Computed values

[LAK ΔSCF on r²SCAN geometries] melt-quenched amorphous InGaZnO₄ (quench rate 270 K/ps), Zn atom (with a share of the trapped electrons; neighbours O at 1.98, 2.05 and 2.23 Å; nearest metal In at 2.66 Å; 1.99 Å from the defect) at an O vacancy holding one H (charge -1; as H on metal; the missing O was bonded to 2 In, 1 Ga and 1 Zn; nearest metals In at 1.9 Å, Ga at 1.9 Å, Zn at 2.0 Å, In at 2.7 Å and Ga at 3.6 Å) (remark: not checked against measurements; a learned potential made the glass; it may ionize in a larger cell; metals trap two of the electrons, and in HSE06 such forms are almost never as stable as charge +1; without the cell's charged background, about 0.2 eV higher per unit of positive charge): Zn 2p core-level shift (CLS) from the mean Zn binding energy in the pristine film = 0.17 eV